Calculated properties

| Formula | Space group | System | Method | Remark | Result |
|---|---|---|---|---|---|
| La5Rh2Ge | Fmmm, no. 69 | - | optB86b-vdW | - | N(E) within ~0.4 eV of E_F 0.943 states/eV per atom |
| Cu4Ge2SeS5 | P1 | - | r²SCAN | - | electron effective mass m* 0.10 mₑ |
| PdRh2Se4 | I4_1/amd, no. 141 | - | SCAN | - | N(E) within ~0.4 eV of E_F 0.498 states/eV per atom |
| WMo4Ni | P-1 | - | PBEsol | - | bulk elastic modulus 268 GPa |
| MgHg3SeTe3 | Pmm2, no. 25 | - | PBEsol | - | calculated bandgap energy 0.0 eV |
| (001)-oriented ScGe3 surface | Cmcm, no. 63 | 5.7 Å film | LDA | doubtful: it includes the strain energy of another functional's geometry | E_surf 1.4 J/m2 |
| (110)-oriented B1 ZnO surface | - | 9.1 Å film | LAK | doubtful: it includes the strain energy of another functional's geometry | E_surf 1.7 J/m2 |
| VSnS4 | P2_1/c, no. 14 | neutral Vac_V center, 24-atom cell, from the pure elements | SevenNet-l3i5 (machine-learned potential) | - | formation energy E_f 2.0 eV |
| CoTeS | - | P_S center in a sheet, 1 in 12 | PET-OMat-S (machine-learned potential) | - | ΔE_sub 0.3 eV |
| Sn2GeSSe5 | Cm, no. 8 | - | r2SCAN+D3(BJ) | - | bulk elastic modulus 35 GPa |
| La3Y2GaSe4 | Cm, no. 8 | - | N12 | - | N(E) within ~0.4 eV of E_F 0.543 states/eV per atom |
| (100)-oriented Ag2In3 surface | C2/m, no. 12 | 13.5 Å film | HSE06 | doubtful: it includes the strain energy of another functional's geometry | E_surf 0.4 J/m2 |
| RuIn2 | P4/mmm, no. 123 | - | r²SCAN | - | N(E) within ~0.4 eV of E_F 0.445 states/eV per atom |
| (110)-oriented Ti4VGa5 surface | P4/mmm, no. 123 | 3.9 Å film | HSE06 | - | N(E) within ~0.2 eV of E_F 0.174 states/eV per atom; spin polarization P close to the Fermi level 36.06 %; highest spin magnetic moment among all atomic sites 2.389 μ_B |
| AgHg2BSe4 | I-4 | - | PBEsol | - | c44 23.72 GPa; Hill-averaged Poisson ratio 0.368; longitudinal sound velocity v_l (polycrystalline) 3.452 km s⁻¹; isotropic aggregate V_S 1.579 km s⁻¹; elastic Debye temperature θ_D 185.1 K |
| D022 VPt3 | I4/mmm, no. 139 | Sc_Pt center (site 2 of 2), 1 in 27 | PBEsol | - | ΔE_sub -1.4 eV |
| NbCuAl | I4mm, no. 107 | - | r²SCAN | - | N(E) within ~0.2 eV of E_F 0.409 states/eV per atom; Fermi-surface average of v_F 5.024 10⁵ m/s |
| Ti2ZnAl3 | P6_3/mmc, no. 194 | - | vdW-DF2 | - | N(E) within ~0.4 eV of E_F 0.700 states/eV per atom |
| PtCuAl | F-43m, no. 216 | - | optB88-vdW | - | N(E) within ~0.2 eV of E_F 0.354 states/eV per atom; Fermi-surface average of v_F 8.681 10⁵ m/s |
| Sc4GeO8 | C2/m | (100) surface, 5.0 Å film | vdW-DF3-opt2 | - | electron affinity (EA) 3.7 eV |
| LaPd3In2 | P6_3/mmc, no. 194 | - | BEEF-vdW | doubtful: it includes the strain energy of another functional's geometry | ΔH_f -0.7 eV/atom |
| CuZn2AlS4 | I-42m, no. 121 | Ge_Al center, 1 in 5 | PBEsol | doubtful | calculated width of the largest electronic gap close to E_F 0.698 eV |
| YScTa2Ir4Sb3P | Pm, no. 6 | - | r²SCAN | - | ΔH_f -0.9 eV/atom |
| Sn3PtS7Se | Cm | In substituting for Sn (next to 6 S), 1 in 6 | r²SCAN | doubtful | calculated width of the largest electronic gap close to E_F 0.923 eV |
| BaCa4Te3Se2 | Cm, no. 8 | - | r²SCAN | - | ΔH_f -2.1 eV/atom |
| HfSiO4 | I4_1md, no. 109 | - | r²SCAN | doubtful: two programs disagree under PBEsol | electron effective mass m* 1.43 mₑ |
| (11-20)-oriented CaHgBr2 surface | R-3m, no. 166 | 14.5 Å film | MS-PBEl | - | electron affinity (EA) 2.3 eV |
| (100)-oriented CaNiO3 surface | I4/mcm, no. 140 | 5.0 Å film | r²SCAN | - | total magnetic moment per atom 0.0 μ_B/atom |
| (111)-oriented Mg2Sc6N surface | Fm-3m, no. 225 | 20.9 Å film | r²SCAN | - | E_surf 1.3 J/m2 |
| CoO8Cl2 | - | S_Cl center in a sheet, 1 in 6 | r²SCAN | doubtful | E_vac − E_VBM 7.7 eV |
| (010)-oriented HfNb3C2N2 surface | Cm, no. 8 | 7.7 Å film | PBEsol | - | N(E) within ~0.2 eV of E_F 0.559 states/eV per atom |
| Fr3MnO4 | Imm2, no. 44 | S_O center (6-fold site), 1 in 16 | r2SCAN+rVV10 | - | M_tot per cell 8 μ_B; highest spin magnetic moment among all atomic sites 1.556 μ_B |